We ran r²SCAN on ScPdAu (Cmcm, #63) and found that its unscreened plasma energy of free electrons is 5.19 eV, its least unscreened plasma energy over polarisations is 4.84 eV, its lowest plasmon is 11.32 eV, its plasmonic quality −ε1/ε2 at 633 nm is 0.20, its sunlight absorbed by an opaque piece is 39 % and its daylight through a 10 nm film is 40 %.

We ran r²SCAN on TaFeCo (Imma, #74) and found that its sizes of spin moments (with spin-orbit coupling, Ta) is 0.23 μB, its sizes of spin moments (with spin-orbit coupling, Fe) is 2.36 μB, its sizes of spin moments (with spin-orbit coupling, Co) is 1.28 μB and its net spin moment (with spin-orbit coupling) is 3.08 μB per formula unit.

When Gd₅As₂O₁₀Cl (C2/m, #12) is calculated with r²SCAN, the nearest neighbours (As–O) is 1.76 Å, the nearest neighbours (Gd–O) is 2.23 Å and the nearest neighbours (As–Cl) is 3.14 Å.

We ran r²SCAN on Ti₆Ni₇Ga₁₆ (Fm-3m, #225) and found that its shear modulus is 78.9 GPa, its Young's modulus is 199 GPa, its Poisson ratio is 0.26, its density is 7.41 g/cm³, its hydrostatic bulk modulus is 137 GPa and its universal anisotropy index is 0.28.